{"formula": "aqueous-phase Si–F scission of Si(OH)3-F by the OH⁻ ion", "case": "1 extra explicit H2O, 1 M etchant, associative mechanism", "xc": "ωB97M-V/C-PCM//B3LYP-D4", "remark": "this method missed its lab check; the change with temperature is unreliable; with so few waters the barrier may be far off", "log10 of the Eyring rate constant per bond (s⁻¹) at 80 °C and 1 M etchant": 6.8}